Computed values

Task: estimate the r2SCAN ΔSCF on r2SCAN+rVV10 geometries result for an N atom (in C6H18N3Zr; bonded to 2 C and Zr, and to Zn of the surface; one of 2 alike) of the adsorbed product of the step Zr(NMe2)4 → Zr(NMe2)3* + NMe2* on bare w-ZnO(10-10) (surface coverage 0.75 nm⁻²) (remark: not checked against measurements; the product may have lower forms).
Answer: binding-energy shift of the N 1s photoelectron peak relative to the N site bonded to 2 C and Zr in the gas-phase TDMAZ precursor 0.89 eV, N 1s core-level shift in the initial-state approximation, referenced to N with 2 C and one Zr as bonded neighbors in gaseous Zr[N(CH3)2]4 1.95 eV and ΔEFS, final-state part of the N 1s CLS referenced to N bound to 2 C and Zr in gaseous Zr(N(CH3)2)4 -1.06 eV

Task: estimate the r2SCAN molecular dynamics result for the recoil ejection of SiH from the surface of fully H-passivated, Si-terminated 4H-SiC(0001), one H per top Si (single trajectory, recoil energy 13.21 eV, whole SiH group kicked along the outward surface normal, 3 Si–C bonds to the surface, group's Si atom 1.49 Å below the topmost atom, 0.98 nm² cell, 0 K).
Answer: SiH kinetic energy perpendicular to the surface at 5.9 fs 11.16 eV, SiH kinetic energy perpendicular to the surface at 12.59 fs 7.05 eV, SiH kinetic energy perpendicular to the surface at 21.03 fs 3.20 eV, SiH kinetic energy perpendicular to the surface at 34.53 fs 1.21 eV, SiH kinetic energy perpendicular to the surface at 54.03 fs 0.84 eV and SiH kinetic energy perpendicular to the surface at 76.53 fs 0.70 eV

Task: estimate the rev-vdW-DF2 result for atomic B on the Ni-terminated δ-Ni2Si(100) surface (axes b < a < c, 1.9 B atoms/nm², most stable site).
Answer: ν_min(B) (lowest of 3 modes, fixed host) 224 cm-1, B vibrational frequency (second highest of three modes, frozen lattice) 487 cm-1 and ν_max(B) (highest of 3 modes, fixed host) 533 cm-1

Q: What does PBEsol give for Y-doped wurtzite AlN with Y on 8.33% of cation sites (Al44Y4N48 SQS (one configuration), (0001) film strained biaxially by +2%, homogeneous +P to -P or reverse switching through the layered hexagonal structure)?
A: The ferroelectric polarization Ps along c, half of the total reversal 2P_s is 115.2 μC/cm2.

Q: What does TASK give for a near-interface oxygen vacancy in the Al2O3/As-terminated In0.5Ga0.5As(001) stack (5.2 Å into amorphous Al2O3 from interface 1, the upper As-terminated In0.5Ga0.5As(001) face against Al2O3, site bonded to 3 Al) (remark: one site in one model; not converged with the cell's size; a lower structure may be missing; the same calculation in HSE06 missed its lab check)?
A: The effective U for charge state +1 is -0.25 eV.

Q: What does scalar-relativistic MP2 give for the isolated neutral La–Re diatomic system (energies in the center-of-mass system, classical scattering by the repulsive branch of the lowest state identified) (remark: not checked against measurements; less sure, as one determinant describes the pair poorly; far from CCSD(T), as second order isn't enough)?
A: The momentum transfer cross-section σmt at a collision energy of 300 eV is 3.69 Å².

Task: estimate the transition-state theory on r2SCAN+rVV10 result for the Mn monomer at an A step (square microfacet) on Re(0001) (remark: this method missed its lab check on barriers; functionals disagree on its spin; only a scale, as the barrier is under 3 kT).
Answer: rate constant k(25 °C) per path for terrace hops 2.1e+11 s⁻¹, rate constant k(100 °C) per path for terrace hops 3.1e+11 s⁻¹, rate constant k(250 °C) per path for terrace hops 4.8e+11 s⁻¹ and rate constant k(400 °C) per path for terrace hops 6.1e+11 s⁻¹

Task: estimate the r2SCAN-D4/SMD//B3LYP-D4 result for the breaking of the Y-O bond in a cluster model of Y2O3, YCl2(H2O)-OY(OH)2(H2O), by aqueous H2O2 along a pathway that preserves the latter's O-O bond (microsolvated by 3 extra waters, 1 mol/L etchant, metal binds the entering ligand first) (remark: this method missed its lab check; a structure keeps a stray imaginary mode; includes the metal's uptake of water; the metal may hold too few waters; forms with a further bridge, which can be much lower, were left out).
Answer: Gibbs free energy of the first intermediate (bond intact, new non-water ligand on the metal) relative to the separated reactants at 25 °C -114.2 kJ mol⁻¹

Task: estimate the optB88-vdW//rev-vdW-DF2 result for the reaction Co(tmeda)Cl2* → CoCl2* + tmeda* on Si-terminated CoSi2(111) precovered with 2.7 N(CH3)2 per nm² (1.49 nm² cell, tmeda: tetramethylethylenediamine) (remark: the same calculation in rev-vdW-DF2 missed its lab check on clean surfaces' barriers; a bond is so stretched that an adsorbate may be little more than its pieces; includes a transfer of charge that depends on the cell, and is probably overstated; DFT didn't follow the whole path; further bonds break past the saddle).
Answer: energy barrier for the surface reaction from the adsorbed initial state 0.76 eV

Task: estimate the ωB97X-D3(BJ) result for the Al(CH3)3 + HBr → Al(CH3)2Br + CH4 TS (protolysis, gas phase) (on the singlet potential energy surface).
Answer: d(Al–C) of the breaking bond 2.03 Å, Mayer bond index of the breaking Al···C bond 0.85, d(H–Br) of the breaking bond 1.53 Å, Mayer bond index of the breaking H···Br bond 0.69, r(Al–Br) for the bond being formed 2.69 Å and Mayer bond order between the bond-forming Al and Br atoms 0.36

Task: estimate the r2SCAN-D4/SMD//B3LYP-D4 with no outer waters result for the aqueous conversion of [Hf(C2H3O2)(OH)2(H2O)4]⁺ (distorted dodecahedral, singlet, ligand bound by 2 carboxyl O) to [Hf(C2H3O2)(OH)2(H2O)3]⁺ (octahedral, singlet, ligand bound by 1 carboxyl O) (balanced by liquid water; ligand, in any protonation state: acetate) (remark: not checked against measurements).
Answer: ΔG° at 25 °C -6.3 kJ mol⁻¹

Task: estimate the HSE06 result for an O vacancy holding one H in amorphous In-Al oxide (In:Al = 2:1) (remark: a learned potential made the glass; not checked against measurements; in r2SCAN it would probably ionise first at some sites).
Answer: standard deviation among sites of the lowest barrier to a single H jump between cations, q = +1 0.38 eV

Q: What does r2SCAN+rVV10 with PBEsol's Born charges and ε∞ give for perovskite SrHfO3 with 2 substitutional Bi_Sr and 1 V_Sr in 8 formula units (most favorable arrangement found, cell and ions relaxed, space group Pm, pseudo-cubic axes with a ≤ b ≤ c, monodomain fixed-strain response at 0 K) (remark: not checked against measurements; the cell is polar, so this may be a frozen ferroelectric's response)?
A: The large-signal εr (E ∥ a, ±1 MV/cm) is 40.5, the P_ind along a at 1 MV/cm is 3.50 μC/cm2 and the capacitive energy density at an a-axis electric field of 1 MV/cm is 1.75 J/cm³.

Task: estimate the r²SCAN result for interstitial O near the interface of HfSiO4 on Si(001) (0.8 Å into the Si from interface 2, the lower (001) face of Si against HfSiO4, bonded to 2 Si at charge 0, bonded to 1 Hf + 1 Si at charge -2, Fermi level at the VBM of Si, against O2 molecules) (remark: one site in one model; its depth differs with its charge; not checked against measurements).
Answer: E^f (q = -1) -1.61 eV

Task: estimate the PBE0-D3(BJ)//ωB97X-D3(BJ) result for the gas-phase ion-pair formation e⁻ + HfF(NMe2) → HfF⁻ + NMe2⁺ (rearranged) + e⁻ (remark: not checked against measurements).
Answer: thermochemical threshold at 0 K 9.49 eV

Task: estimate the r2SCAN+rVV10 result for the Ir(001)/P4mm-KNbO3(001)/Ir(001) junction in short circuit (16 cation planes from NbO2 at the bottom to KO at the top, Ir (fcc) strained to the film's in-plane cell, sharp-interface monodomain model, P directed bottom to top after flipping spontaneously) (remark: not checked against measurements).
Answer: out-of-plane strain at the film centre with respect to bulk constrained to the same in-plane lattice -0.2 % and bulk-averaged out-of-plane polar cation–anion offset Δz_bulk 0.14 Å

Q: What does LAK on r2SCAN geometries give for an O atom (bonded to 2 Ga and 1 Zn; 3.60 Å from the defect) at an O vacancy (charge +2; the missing O was bonded to 1 In and 3 Zn; nearest metals Zn at 2.0 Å, Zn at 2.5 Å, In at 2.5 Å, Zn at 2.9 Å and Zn at 3.2 Å) in low-density a-InGaZnO4 (ρ = 4.75 g/cm³) (remark: such values missed their lab check; a learned potential made the glass)?
A: The ¹⁷O C_Q is 4.60 MHz.

Task: estimate the RPBE result for diffusion of the interstitial H along the (011) twin boundary in C54 TiSi2 (axis convention a < b < c (shortest to longest)) (remark: not checked against measurements).
Answer: migration energy along [100] 0.86 eV, migration energy along [01-1] 0.77 eV, lowest activation energy for migration along the boundary minus that in the bulk 0.38 eV and migration barrier in the easiest direction minus the bulk's, plus the segregation energy -0.05 eV

Q: What does r2SCAN on HSE06 geometries give for Sc on Hf's site next to W on Hf's site in monoclinic HfO2 (space group P21/c) (charge +2, spin 1/2, about C1 symmetry, nucleus: W with 7 O at 1.85 to 2.25 Å, part of the defect, 3.66 Å from the atom with the most spin) (remark: transition-metal guests' couplings missed their lab check; the isotropic part lacks core polarization; in a test radical the isotropic part was over 25% off the all-electron value)?
A: The axial hyperfine parameter b for ¹⁸³W (with A∥ = a + 2b) is 0.15 MHz.

Task: estimate the harmonic transition-state theory on RPBE//rev-vdW-DF2 result for the decomposition of adsorbed Al(N(CH3)2)F2 to adsorbed AlF2 and N(CH3)2 on aluminum-terminated NiAl(100).
Answer: base-10 logarithm of the forward reaction rate constant in s⁻¹ at 200 °C 5.9, base-10 logarithm of the forward reaction rate constant in s⁻¹ at 300 °C 7.3, base-10 logarithm of the forward reaction rate constant in s⁻¹ at 400 °C 8.3, log10 kb (s⁻¹ per site, unit coverages) at 300 °C 8.2 and log10 of the reactive sticking coefficient at 300 °C 0.0

Q: What does r2SCAN with half a core hole give for an O atom (of a hydroxyl; neighbours In at 2.16 Å (which has 6 O), In at 2.22 Å (5 O), In at 2.46 Å (6 O); H at 0.970 Å; 0.97 Å from the defect) at interstitial H (charge +1; as a hydroxyl; nearest metals In at 2.5 Å, In at 2.6 Å, In at 2.6 Å, In at 2.8 Å and In at 3.1 Å) in amorphous indium gallium zinc oxide with an atomic ratio of In:Ga:Zn = 10:1:1 (broadening = 1 eV, energy calibrated to expt. ZnO peak) (remark: not checked against measurements; a learned potential made the glass; includes a lasting rearrangement of the glass)?
A: The X-ray absorption cross-section σ at O K-edge peak 1 of 3 is 0.92 Mb, the O K-edge absorption cross section at the 2nd of 3 peaks is 0.98 Mb and the maximum cross-section of the 3rd of 3 peaks in the O K-edge absorption spectrum is 1.11 Mb.

Q: What does r2SCAN+rVV10//rev-vdW-DF2 give for the reaction AlH(N(CH3)2)2* → AlH(N(CH3)2)* + N(CH3)2* on Al-terminated D023-ZrAl3(110) (remark: the same calculation in rev-vdW-DF2 missed its lab check)?
A: The energy barrier for the surface reaction from the adsorbed initial state is 0.99 eV and the apparent activation energy relative to the gas-phase reactant is -2.31 eV.

Q: What does DD-RSH-CAM give for B replacing Sn in SnZn2O4 (space group P4122) (remark: this method missed its lab check on levels)?
A: The 300 K emission peak width (FWHM) for capture of a CBM electron by the 0 charge state is 0.71 eV.

Q: What does r²SCAN give for the recoil ejection of H from the surface of H-passivated Si(100)-2×1 (one H on every dimer atom) after an uptake of 1.7 HCl/nm² (H coordinated to 1 Si of the surface, topmost atom 0.56 Å higher, H kicked straight out along the normal, lateral cell area 1.18 nm², 0 K) (remark: this method missed its lab check on differences between elements' cohesive energies)?
A: The vertical dissociation energy for removing a neutral hydrogen atom at fixed geometry is 3.50 eV.